First-principles data

Calculations on a neutral Ga monovacancy (site 3 of 4) in ordered GaTe<sub>0.5</sub>Se<sub>0.5</sub> (P3m1, #156) (32-atom simulation cell) with PBE+D3(BJ) yield a mean outward shift of the defect site's first shell of neighbours of -0.610 Å and a largest shift of a host atom of 1.736 Å. With DFT-PBEsol, we obtain for neutral antisite Al on the Co sublattice in LaCoAl<sub>4</sub> (Pmma, #51) (24-atom simulation cell) a mean outward shift of the defect site's first shell of neighbours of 0.112 Å and a largest shift of a host atom of 0.202 Å. Calculations on neutral antisite N on the C sublattice in Hf<sub>4</sub>C<sub>3</sub>N (Pm-3m, #221) (32-atom simulation cell) with DFT-PBEsol yield a mean outward shift of the defect site's first shell of neighbours of 0.011 Å and a largest shift of a host atom of 0.015 Å. Calculations on a neutral Te monovacancy (next to 3 Sb) in GeSb<sub>2</sub>Te<sub>4</sub> (R3m, #160) (28-atom simulation cell) with r2SCAN+rVV10 yield a mean outward shift of the defect site's first shell of neighbours of -0.097 Å and a largest shift of a host atom of 0.155 Å. Calculations on a neutral Sn monovacancy in zeta′-Au<sub>5</sub>Sn (24-atom simulation cell) with DFT-PBE yield a mean outward shift of the defect site's first shell of neighbours of -0.085 Å and a largest shift of a host atom of 0.096 Å. Calculations on a neutral Ta monovacancy in ordered Ta<sub>0.5</sub>Nb<sub>0.5</sub>Ru<sub>3</sub> (P4/mmm, #123) (32-atom simulation cell) with DFT (LDA) yield a mean outward shift of the defect site's first shell of neighbours of -0.083 Å and a largest shift of a host atom of 0.102 Å. Calculations on a neutral O vacancy (site 3 of 4) in Ba2ZnO3 (C2/c) (24-atom cell) with DFT-PBEsol yield a mean outward shift of the defect site's first shell of neighbours of -0.255 Å and a largest shift of a host atom of 0.306 Å. Calculations on a neutral Se vacancy (next to 3 As and 3 Sb) in AsSb3Se3Te3 (Cm) (30-atom cell) with PBE+D3(BJ) yield a mean outward shift of the defect site's first shell of neighbours of -0.051 Å and a largest shift of a host atom of 0.309 Å. Calculations on a neutral Ba monovacancy (10-fold site) in Ba<sub>3</sub>TiO<sub>5</sub> (I4/mcm, #140) (36-atom simulation cell) with DFT (LDA) yield a mean outward shift of the defect site's first shell of neighbours of 0.213 Å and a largest shift of a host atom of 0.296 Å. Calculations on a neutral C monovacancy in TiNbCN (R3m, #160) (28-atom simulation cell) with DFT-PBEsol yield a mean outward shift of the defect site's first shell of neighbours of 0.121 Å and a largest shift of a host atom of 0.154 Å. With DFT-PBEsol, we obtain for a neutral Cd monovacancy in wurtzite CdSe (P6<sub>3</sub>mc, #186) (36-atom simulation cell) a mean outward shift of the defect site's first shell of neighbours of -0.212 Å and a largest shift of a host atom of 0.249 Å. Calculations on a neutral molybdenum-site vacancy in MoHfSe3Te (P3m1) (periodic cell with 24 atoms) with rev-vdW-DF2 yield a mean outward shift of the defect site's first shell of neighbours of 0.037 Å and a largest shift of a host atom of 0.072 Å.